Within PBE, Tl₆BiSbO₆ in Cm, #8 is found to have a mean distance between the bismuth site and the 3 closest atoms of 2.109 Å.